Computed values

Task: estimate the HSE06 hybrid DFT result for LaInS3 [Pnma].
Answer: calculated Eg^dir 2.01 eV and calculated SOC-corrected band gap 1.79 eV

Q: What does r2SCAN meta-GGA give for the (001) surface of Zr2GaSb3 [P-4m2]?
A: The work function Φ is 4.79 eV.